Computed values

[rSCAN] NbV2B6 in R-3m (remark: doubtful: it includes the strain energy of another functional's geometry): E_mix (ref. VB₂ and NbB₂, both P6/mmm) = 36.19 meV atom⁻¹